According to HISS, O_As at an interfacial As dangling bond with three Ga back-bonds in HfO<sub>2</sub>/GaAs(110) (1.1 Å deep in GaAs from interface 2, the bottom (110) face of GaAs in contact with HfO<sub>2</sub>) (remark: one site in one model; includes a wider rearrangement of the stack; not checked against measurements) has a passivation reaction energy (negative if exothermic) exchanging atoms with O2 molecules and grey As (Fermi level at mid-gap of GaAs) of -2.31 eV.